Computed values

Task: estimate the HISS result for an O vacancy with added S near the interface of amorphous HfO2 on amorphous In2O3 (0.6 Å into the amorphous In2O3 from interface 1) (remark: one site in one model; the glass itself may hold the carrier; includes a wider rearrangement of the stack; the same calculation in HSE06 missed its lab check).
Answer: transition level above valence band of amorphous In2O3 (+2/0) 2.44 eV